HISS gives La4Y2Ge3Se3 (P-1) a density of states N(E) averaged over approximately EF ± 0.4 eV of 0.179 states/eV per atom.

r2SCAN predicts that CaAgF4 (I4/mcm) has a density of states N(E) averaged over approximately EF ± 0.4 eV of 0.443 states/eV per atom.